Simulation summary

The reaction Ge2H6(g) + H* → GeH3* + GeH4(g) (exchange with a surface group; the molecule's Ge atom gives one of its own H atoms to the leaving group, and takes the surface's) at a surface Si atom at a step's edge on H-terminated Si(001)-(2×1) stepped surface whose SB step edges are not rebonded (4.73 nm² surface cell) was studied in transition-state theory on ωB97M-V//r²SCAN+rVV10 with a CCSD(T) cluster correction (remark: not checked against measurements), where its log10 of the rate constant of crossing the barrier in s⁻¹ (from the adsorbed state, 800 °C) equals 5.5 and its log10 of the rate constant of crossing the barrier in s⁻¹ (from the adsorbed state, 1000 °C) equals 6.7.